DFT-r2SCAN gives Y2In3Ge3 in Pmmm a B0 of 70 GPa.
DFT-r2SCAN gives VCr2Pd9 in P4/mmm a B0 of 170 GPa.